Calculated properties

* (110)-oriented TaCu surface (space group #129), 7.9 Å film: DFT-PBEsol density of electronic states g(E) within roughly 0.2 eV on either side of the Fermi level 0.840 states/eV per atom
* (010)-oriented Si2C surface (space group #10), 7.7 Å film: hybrid DFT (HSE06) density of electronic states g(E) within roughly 0.2 eV on either side of the Fermi level 0.199 states/eV per atom
* (11-20)-oriented LaPd2Ga surface (space group #166), 13.1 Å film: SCAN+rVV10 density of electronic states g(E) within roughly 0.2 eV on either side of the Fermi level 0.561 states/eV per atom
* (100)-oriented ScCoBN surface (space group #129), 9.9 Å film: hybrid DFT (HSE06) density of electronic states g(E) within roughly 0.2 eV on either side of the Fermi level 0.157 states/eV per atom
* (100)-oriented ScNi2B2C surface (space group #139), 5.0 Å film: hybrid DFT (HSE06) density of electronic states g(E) within roughly 0.2 eV on either side of the Fermi level 0.401 states/eV per atom
* (100)-oriented YTaGe surface (space group #129), 8.0 Å film: HSEsol+SOC density of electronic states g(E) within roughly 0.2 eV on either side of the Fermi level 0.449 states/eV per atom
* MnPdP (space group P4/nmm), (100) surface, 9.1 Å film: DFT-PBEsol density of electronic states g(E) within roughly 0.2 eV on either side of the Fermi level 0.674 states/eV per atom, spin polarization ratio near the Fermi energy -11.02 %, max. atomic spin moment ms 2.785 Bohr magnetons
* (100)-oriented FePt3Ga surface (space group #15), 8.7 Å film: r²SCAN+rVV10 density of electronic states g(E) within roughly 0.2 eV on either side of the Fermi level 0.532 states/eV per atom, spin polarization ratio near the Fermi energy -18.96 %, max. atomic spin moment ms 3.534 Bohr magnetons
* TiNb2Ge6 (space group #21): DFT-PBEsol density of electronic states g(E) within roughly 0.2 eV on either side of the Fermi level 0.292 states/eV per atom, Hill shear modulus 115.4 GPa, Hill Young's modulus EH 275.3 GPa, Poisson's ratio (Hill) 0.193, longitudinal sound velocity vl (polycrystalline) 6.214 km s⁻¹, polycrystalline shear wave velocity 3.832 km s⁻¹
* (0001)-oriented beta-U2N3 surface, 17.0 Å film: DFT-PBEsol density of electronic states g(E) within roughly 0.2 eV on either side of the Fermi level 1.062 states/eV per atom, spin polarization ratio near the Fermi energy 79.55 %, max. atomic spin moment ms 1.149 Bohr magnetons
* (11-20)-oriented MgLaNi2P2 surface (space group #164), 7.9 Å film: N12 density of electronic states g(E) within roughly 0.2 eV on either side of the Fermi level 0.630 states/eV per atom
* Au6GeBi2 (space group P-3m1), (0001) surface, 11.6 Å film: DFT (r2SCAN) density of electronic states g(E) within roughly 0.2 eV on either side of the Fermi level 0.360 states/eV per atom
* (10-10)-oriented RuRh surface (space group #164), 9.3 Å film: DFT-PBEsol density of electronic states g(E) within roughly 0.2 eV on either side of the Fermi level 1.428 states/eV per atom
* Zr3RuRh2 (space group P-3m1), (10-10) surface, 11.9 Å film: DFT-PBEsol density of electronic states g(E) within roughly 0.2 eV on either side of the Fermi level 0.821 states/eV per atom
* (110)-oriented LaPd2Sn2 surface (space group #12), 13.0 Å film: hybrid DFT (HSE06) density of electronic states g(E) within roughly 0.2 eV on either side of the Fermi level 0.395 states/eV per atom
* (311)-oriented Ni2B surface (space group #225), 8.7 Å film: hybrid DFT (HSE06) density of electronic states g(E) within roughly 0.2 eV on either side of the Fermi level 0.211 states/eV per atom
* Y2CuO4 (space group Cmce), (110) surface, 7.4 Å film: DFT (r2SCAN) density of electronic states g(E) within roughly 0.2 eV on either side of the Fermi level 0.209 states/eV per atom
* (100)-oriented Pd4Au3In2 surface (space group #12), 8.3 Å film: DFT-PBEsol density of electronic states g(E) within roughly 0.2 eV on either side of the Fermi level 0.480 states/eV per atom
* Co4ZnGa3 (space group R-3m): DFT (r2SCAN) density of electronic states g(E) within roughly 0.2 eV on either side of the Fermi level 0.301 states/eV per atom, Hill shear modulus 104.4 GPa, Hill Young's modulus EH 266.7 GPa, C11 357.4 GPa, C12 131.6 GPa, C13 109.1 GPa
* Ir2ZnAl (space group Fm-3m): DFT (LDA) density of electronic states g(E) within roughly 0.2 eV on either side of the Fermi level 0.266 states/eV per atom, mean Fermi velocity ⟨vF⟩ 9.180 10⁵ m/s
* Pt8Sb (space group #139): DFT-PBEsol density of electronic states g(E) within roughly 0.2 eV on either side of the Fermi level 1.038 states/eV per atom, Hill shear modulus 54.89 GPa, Hill Young's modulus EH 153.7 GPa, C11 343.5 GPa, C12 196.7 GPa, C13 229.1 GPa
* W2Mo (space group I4/mmm): hybrid DFT (HSE06) density of electronic states g(E) within roughly 0.2 eV on either side of the Fermi level 0.365 states/eV per atom, mean Fermi velocity ⟨vF⟩ 8.443 10⁵ m/s
* (100)-oriented Hf8C2N3 surface (space group #12), 10.5 Å film: r²SCAN+SOC density of electronic states g(E) within roughly 0.2 eV on either side of the Fermi level 0.539 states/eV per atom
* Ag4Sn (space group I4/m), (110) surface, 13.8 Å film: DFT (r2SCAN) density of electronic states g(E) within roughly 0.2 eV on either side of the Fermi level 0.295 states/eV per atom
* (110)-oriented Ti2Nb3N5 surface (space group #139), 8.6 Å film: HSEsol density of electronic states g(E) within roughly 0.2 eV on either side of the Fermi level 0.292 states/eV per atom
* LaIrAl2 (space group #160): DFT (r2SCAN) density of electronic states g(E) within roughly 0.2 eV on either side of the Fermi level 0.660 states/eV per atom, mean Fermi velocity ⟨vF⟩ 3.978 10⁵ m/s
* Ti5Sb3, (101)-oriented film, about 7 Å thick, with Zr for the outermost Ti: DFT-PBEsol density of electronic states g(E) within roughly 0.2 eV on either side of the Fermi level 1.090 states/eV per atom
* TaAlSi (space group P3212), (0001) surface, 11.2 Å film: MS-B86bl density of electronic states g(E) within roughly 0.2 eV on either side of the Fermi level 0.487 states/eV per atom
* (110)-oriented Ti2CoZn surface (space group #123), 4.2 Å film: DFT (r2SCAN) density of electronic states g(E) within roughly 0.2 eV on either side of the Fermi level 1.160 states/eV per atom
* Ag8As (space group I4/mmm), (100) surface, 17.3 Å film: DFT-PBEsol density of electronic states g(E) within roughly 0.2 eV on either side of the Fermi level 0.311 states/eV per atom
* (001)-oriented WPd4 surface (space group #87), 7.6 Å film: WC density of electronic states g(E) within roughly 0.2 eV on either side of the Fermi level 0.872 states/eV per atom
* YAgSn (space group P63mc), (10-10) surface, 8.1 Å film: DFT-PBEsol density of electronic states g(E) within roughly 0.2 eV on either side of the Fermi level 0.624 states/eV per atom